DFT results

Q: What does RPBE give for Σ3 (112)[1-10] symmetric tilt grain boundary of CsCl-structured NiAl with substitutional Al on Ni sites (solute coverage 1.24 atoms/nm²) (remark: not checked against measurements)?
A: The E_seg (best site, relative to the matching site in bulk NiAl, negative if bound) is -0.45 eV.